DFT results

crystal; symmetry; system; method; remark; result
Fe3Co2Pd; #164; -; GGA-PBEsol; -; average volume per atom 11.8 Å^3/atom
CsInAs; #12; -; r2SCANh; -; calculated Eg^dir 1.588 eV
CaY2O4; #227; -; r²SCAN; -; ΔHf -3.64 eV/atom
HfZrS3Te; #156; -; MS-PBEl; doubtful: it includes the strain energy of another functional's geometry; ΔHf -1.37 eV/atom
CBr4; C2/c; at 8 GPa; HSE06+D3; -; "calculated Eg^dir 3.844 eV; harmonic mean of the directional hole effective masses 1.826 m_0"
KTlI2; #166; pressure: 6 GPa; PET-OMat-S (machine-learned potential); -; average volume per atom 35.1 Å^3/atom
CrFe5Al2; #139; uniaxially strained by -1.2% along [001]; r²SCAN; doubtful: it relaxed to a cell whose proportions differ from the given one's by over 8%; average volume per atom 12.2 Å^3/atom
ScMnFe2C; #123; -; GGA-PBEsol; -; "spin polarization near the Fermi level -43.49 %; largest single-site spin moment (m_max) 1.643 μB"